DFT results

non-crystalline InGaZnO₄ formed by cooling at 270 kelvin per picosecond, Zn atom (bonded to 4 O at 1.92 to 2.15 Å), pristine, quenched model 5
functional: HSE06 on r²SCAN geometries
remark: such values missed their lab check; a learned potential made the glass
nuclear quadrupole coupling constant C_Q of ⁶⁷Zn: 14.2 MHz